Ti2IrRh9 (P4/mmm)
functional: MS-PBEl
density of states within about 0.4 eV of the Fermi level: 0.825 states/eV per atom

Ca6NiAs2(10-10) slab (P-62m), 13.6 Å film
functional: r2SCAN+rVV10
remark: doubtful: it includes the strain energy of another functional's geometry
surface energy: 0.58 J/m2

RbIrPoO6 (P312)
functional: r²SCAN
net magnetic moment: 0.22 μB/atom

Ba2CuGeSi2 (Fmmm), neutral vacancy on the Ba sublattice (next to 2 Cu, 2 Ge and 8 Si), 24-atom cell, from the pure elements
functional: MS-B86bl
remark: doubtful: it includes the strain energy of another functional's geometry
formation energy: 3.20 eV

Sc2BiSe (R-3m), (10-10) surface, 5.7 Å film
functional: r²SCAN
mean distance to the nearest neighbour: 2.734 Å
distance between the film's outermost nuclei: 5.996 Å
shortest distance between two atoms: 2.509 Å

CrIr5 (Amm2)
functional: r²SCAN
volume: 13.8 Å³/atom

Cs2WBr6(111) slab (Fm-3m), 12.2 Å film
functional: mBEEF
remark: doubtful: it includes the strain energy of another functional's geometry
surface energy: 0.09 J/m2

ZrAuCu(100) slab (I4mm), 6.8 Å film
functional: r²SCAN
mean distance to the nearest neighbour: 2.689 Å
distance between the film's outermost nuclei: 5.127 Å
shortest distance between two atoms: 2.652 Å

Mg3ZrCu4 (R-3m), Ti at the Zr position, 1 in 4
functional: PBEsol
density of states within about 0.4 eV of the Fermi level: 0.458 states/eV per atom

Fe3Co2Ni(110) slab (P4mm), 5.2 Å film
functional: PET-OMat-S (machine-learned potential)
surface energy: 2.45 J/m2

Mg8Cd8S4AsTe11 (C2)
functional: LDA
remark: doubtful: the moment doesn't fit the electron count, so bands are partly filled on this k-mesh
largest spin moment on one atom: 0.555 μB

ilmenite-type ZnGeO3 (R-3), Sc at the Zn position, 1 in 8
functional: r²SCAN
lattice constant a: 5.015 Å
lattice constant c: 14.01 Å
mean distance from the doped site to its 3 nearest neighbours: 2.055 Å
change in volume per atom: 2.622 %

SrAu2AgGe(010) slab (Imm2), 9.0 Å film
functional: v2-sregTM
work function: 3.62 eV

Ti4GaGeN2(11-20) slab (P-6m2), 4.5 Å film
functional: PBEsol
density of states within about 0.2 eV of the Fermi level: 0.704 states/eV per atom

Zr3Rh2PdAl3(10-10) slab (P-62m), 18.5 Å film
functional: rev-vdW-DF2
work function: 4.11 eV

SrBiAs (C2/c), Eu at the Sr position, 1 in 10
functional: PET-OMat-S (machine-learned potential)
substitution energy: -0.15 eV